Calculated properties

When the 99Ru Mössbauer spectrum of Sc4RuIn [C2/c] is calculated with r2SCAN, the Ru Mössbauer isomer shift with respect to ruthenium metal is 0.30 mm/s, the electric quadrupole interaction parameter eQV_zz for ruthenium is 1.03 mm/s, the main component V$_{zz}$ of the EFG tensor at Ru is 13.3 ×10²¹ V/m² and the Ru quadrupolar asymmetry parameter η$_{Q}$ is 0.88. When ruthenium-99 Mössbauer spectra of RuInSn$_{2}$ [No. 63] is calculated with r2SCAN, the Ru Mössbauer isomer shift with respect to ruthenium metal is -0.61 mm/s, the electric quadrupole interaction parameter eQV_zz for ruthenium is -0.24 mm/s, the main component V$_{zz}$ of the EFG tensor at Ru is -3.08 ×10²¹ V/m² and the Ru quadrupolar asymmetry parameter η$_{Q}$ is 0.46. We ran r2SCAN on the 99Ru Mössbauer spectrum of GdNpRu2 [P4/mmm] and found that its Ru Mössbauer isomer shift with respect to ruthenium metal is -0.09 mm/s, its electric quadrupole interaction parameter eQV_zz for ruthenium is 0.04 mm/s, its main component V$_{zz}$ of the EFG tensor at Ru is 0.54 ×10²¹ V/m² and its Ru quadrupolar asymmetry parameter η$_{Q}$ is 0.00. We ran r2SCAN on ruthenium-99 Mössbauer spectra of YRuPd$_{2}$Ga$_{4}$ [No. 166] and found that its Ru Mössbauer isomer shift with respect to ruthenium metal is -0.59 mm/s, its electric quadrupole interaction parameter eQV_zz for ruthenium is -0.05 mm/s, its main component V$_{zz}$ of the EFG tensor at Ru is -0.63 ×10²¹ V/m² and its Ru quadrupolar asymmetry parameter η$_{Q}$ is 0.00.